Computed values

* Na7In3Se8 (space group P-1): r2SCAN+rVV10 mean Bader charge (Na) 0.85 e, mean Bader charge (In) 1.11 e, mean Bader charge (Se) -1.16 e
* C18H20N4O4 (space group P1): r2SCAN+rVV10 mean Bader basin volume (C) 9.4 Å³, mean Bader basin volume (H) 5.6 Å³, mean Bader basin volume (O) 17.0 Å³, mean Bader basin volume (N) 12.3 Å³